Calculations on Ti2VSi6 [C222] with r2SCAN yield a D(E) averaged from about 0.2 eV below to about 0.2 eV above E_F of 0.320 states/eV per atom.
Calculations on CsCl-type LaIn with SCAN yield a D(E) averaged from about 0.2 eV below to about 0.2 eV above E_F of 0.509 states/eV per atom and a mean carrier speed at the Fermi energy of 4.111 10⁵ m/s.
Calculations on NiAs-type aluminum arsenide [P63/mmc] (+2% uniaxial strain along [0001]) with LDA yield a D(E) averaged from about 0.2 eV below to about 0.2 eV above E_F of 0.229 states/eV per atom, a mean carrier speed at the Fermi energy of 6.197 10⁵ m/s and a uniaxial stress (+ tensile, − compressive) of 2.324 GPa.
With PBEsol, we obtain for TiPdZn2 [Pmmn] a D(E) averaged from about 0.2 eV below to about 0.2 eV above E_F of 0.494 states/eV per atom, a modulus of rigidity (Hill average) of 55.34 GPa, a modulus of elasticity (Hill average) of 146.8 GPa, a ν_VRH of 0.326, a longitudinal sound speed in the polycrystalline material of 5.073 km s⁻¹ and a polycrystalline transverse sound velocity of 2.575 km s⁻¹.
Calculations on MnGa2O4 (manganese gallate) [P-3m1] with LDA+U (remark: not the ground state) yield a D(E) averaged from about 0.2 eV below to about 0.2 eV above E_F of 0.211 states/eV per atom, a spin polarization near E_F of 85.09 % and a maximum local spin moment of 4.546 Bohr magnetons. Measurements on MnGa2O4 (cubic, Fd-3m) find an ordered moment of 3.6 μB (for Mn, 4.2 K).
With AM05, we obtain for In4NAs3 [P3m1] (at 4.5 GPa) a D(E) averaged from about 0.2 eV below to about 0.2 eV above E_F of 0.094 states/eV per atom.
Calculations on orthorhombic molybdenum nickel boride with r2SCAN yield a D(E) averaged from about 0.2 eV below to about 0.2 eV above E_F of 0.355 states/eV per atom, an isotropically averaged Drude plasma energy of 3.371 eV and an orientation-averaged ρλ product of 17.19 10⁻¹⁶ Ω m².
Calculations on MoRh2Cu [Pmmm] with WC yield a D(E) averaged from about 0.2 eV below to about 0.2 eV above E_F of 0.632 states/eV per atom and a mean carrier speed at the Fermi energy of 5.122 10⁵ m/s.